Calculated properties

crystal	space group	case	functional	remark	result
CoSi2 (cobalt disilicide)	Fm-3m	(111) cleavage through a layer of interstitial B, fluorite lattice, B sheet at 2.05 per nm² = 1 per 4 2D primitive cells, neutral cell, interplanar spacing at the cut 1.53 Å, Si termination on both cleaved faces	r2SCAN	-	rigid separation energy (at a rigid opening of 0.25 Å) 0.365 J/m²; rigid separation energy (at a rigid opening of 0.45 Å) 0.891 J/m²; rigid separation energy (at a rigid opening of 0.65 Å) 1.424 J/m²; rigid separation energy (at a rigid opening of 0.9 Å) 1.990 J/m²; rigid separation energy (at a rigid opening of 1.4 Å) 2.666 J/m²; rigid separation energy (at a rigid opening of 2.2 Å) 2.991 J/m²
Al2O3 (aluminum(III) oxide)	R-3c	(01-12) cleavage through a layer of interstitial H, corundum lattice, H sheet concentration 4.1 at./nm² (1 per primitive surface unit cell), cell neutral overall, parted between atomic planes initially 1.35 Å apart, both halves ending in O	r2SCAN	-	rigid separation energy (at a rigid opening of 2.2 Å) 3.991 J/m²; rigid separation energy (rigidly separated, far apart) 4.196 J/m²
GaN (gallium mononitride)	P6_3mc	(10-10) cleavage through a layer of interstitial H, wurtzite, 12.09 H atoms/nm² (2 per primitive surface cell), charge-neutral supercell, cleaved across an interlayer spacing of 1.84 Å, both faces terminated by Ga and N	r2SCAN	the guests' form in the crystal is probably only metastable	rigid separation energy (at a rigid opening of 0.25 Å) 0.093 J/m²; rigid separation energy (at a rigid opening of 0.45 Å) 0.252 J/m²; rigid separation energy (at a rigid opening of 0.65 Å) 0.448 J/m²; rigid separation energy (at a rigid opening of 0.85 Å) 0.659 J/m²; rigid separation energy (at a rigid opening of 0.9 Å) 0.714 J/m²; rigid separation energy (at a rigid opening of 1.4 Å) 1.168 J/m²
LiF (lithium fluoride)	Fm-3m	cleavage along the (110) plane, cleavage across an interplanar gap of 1.41 Å, exposing Li and F atoms on each side	r2SCAN	-	rigid separation energy (at a rigid opening of 0.55 Å) 0.605 J/m²